We ran r2SCAN+rVV10 on Se [#148] and found that its shallow-donor binding energy in the hydrogenic effective-mass approximation is 61.8 meV, its aB* of a hydrogen-like donor is 11.3 Å and its static relative permittivity εr screening a point charge is 10.5.
When ZnAlAsSe [#25] is calculated with r2SCAN+rVV10, the shallow-donor binding energy in the hydrogenic effective-mass approximation is 26.6 meV, the aB* of a hydrogen-like donor is 26.6 Å and the static relative permittivity εr screening a point charge is 10.1.
We ran r2SCAN+rVV10 on Mg3ZnTe4 [#31] and found that its shallow-donor binding energy in the hydrogenic effective-mass approximation is 46.3 meV, its aB* of a hydrogen-like donor is 19.7 Å and its static relative permittivity εr screening a point charge is 7.9.
When MgSiAsP [#24] is calculated with r²SCAN, the shallow-donor binding energy in the hydrogenic effective-mass approximation is 45.2 meV, the aB* of a hydrogen-like donor is 15.2 Å and the static relative permittivity εr screening a point charge is 10.5.
We ran r²SCAN on CaMg3GeN4 [Cm] and found that its shallow-donor binding energy in the hydrogenic effective-mass approximation is 23.1 meV, its aB* of a hydrogen-like donor is 22.8 Å and its static relative permittivity εr screening a point charge is 13.6.
We ran r²SCAN on Sm3SbO7 [#63] and found that its shallow-donor binding energy in the hydrogenic effective-mass approximation is 16.73 meV, its aB* of a hydrogen-like donor is 15.7 Å and its static relative permittivity εr screening a point charge is 27.8.
When CsLuZnS3 [#63] is calculated with r2SCAN+rVV10, the shallow-donor binding energy in the hydrogenic effective-mass approximation is 151.97 meV, the aB* of a hydrogen-like donor is 5.2 Å and the static relative permittivity εr screening a point charge is 9.7.
We ran r²SCAN on SrZrO3 [#62] and found that its shallow-donor binding energy in the hydrogenic effective-mass approximation is 12.8 meV, its aB* of a hydrogen-like donor is 15.6 Å and its static relative permittivity εr screening a point charge is 35.6.
We ran r²SCAN on Cs3GaO3 [C2/m] and found that its shallow-donor binding energy in the hydrogenic effective-mass approximation is 47.1 meV, its aB* of a hydrogen-like donor is 11.9 Å and its static relative permittivity εr screening a point charge is 14.1.
When Cu2InBS4 [#82] is calculated with r²SCAN, the shallow-donor binding energy in the hydrogenic effective-mass approximation is 31.1 meV, the aB* of a hydrogen-like donor is 22.5 Å and the static relative permittivity εr screening a point charge is 10.3.
When K2LiAlP2 [#72] is calculated with r2SCAN+rVV10, the shallow-donor binding energy in the hydrogenic effective-mass approximation is 106.6 meV, the aB* of a hydrogen-like donor is 7.4 Å and the static relative permittivity εr screening a point charge is 9.4.
We ran r2SCAN+rVV10 on MgCd2Se3 [Imm2] and found that its shallow-donor binding energy in the hydrogenic effective-mass approximation is 29.7 meV, its aB* of a hydrogen-like donor is 28.4 Å and its static relative permittivity εr screening a point charge is 8.5.
We ran r2SCAN+rVV10 on NaAlTe2 [#140] and found that its shallow-donor binding energy in the hydrogenic effective-mass approximation is 24.8 meV, its aB* of a hydrogen-like donor is 20.4 Å and its static relative permittivity εr screening a point charge is 14.3.
We ran r²SCAN on KBiO2 [C2/c] and found that its shallow-donor binding energy in the hydrogenic effective-mass approximation is 112.1 meV, its aB* of a hydrogen-like donor is 6.2 Å and its static relative permittivity εr screening a point charge is 10.6.
When chalcopyrite CdSnP2 [#122] is calculated with r²SCAN, the shallow-donor binding energy in the hydrogenic effective-mass approximation is 5.5 meV, the aB* of a hydrogen-like donor is 97.0 Å and the static relative permittivity εr screening a point charge is 13.5.
When SrNd2O4 [#62] is calculated with r²SCAN, the shallow-donor binding energy in the hydrogenic effective-mass approximation is 37.7 meV, the aB* of a hydrogen-like donor is 7.6 Å and the static relative permittivity εr screening a point charge is 24.9.